## amorphous InGaZnO4 of low density (5.53 g/cm³), Zn atom (bonded to 4 O; 3.16 Å from the defect) at an O vacancy (charge +2; the missing O was bonded to 1 Ga and 2 Zn; nearest metals Zn at 2.3 Å, Ga at 2.3 Å, Ga at 3.0 Å, Zn at 3.2 Å and Ga at 3.8 Å)
r²SCAN results
remark: such values missed their lab check; a learned potential made the glass; includes a lasting rearrangement of the glass
⁶⁷Zn C_Q: 33.9 MHz
asymmetry parameter of the nuclear quadrupole interaction: 0.60

## amorphous In-Ga-Zn oxide (In:Ga:Zn = 2:1:3), Zn atom (bonded to 4 O; 3.81 Å from the defect) at an O vacancy (charge 0; the missing O was bonded to 1 In, 2 Ga and 1 Zn; nearest metals Ga at 1.5 Å, In at 1.9 Å, Zn at 2.0 Å, Ga at 2.4 Å and In at 3.2 Å)
HSE06 on r2SCAN geometries results
remark: such values missed their lab check; a learned potential made the glass; the sign means little, as η is near 1
⁶⁷Zn C_Q: -14.7 MHz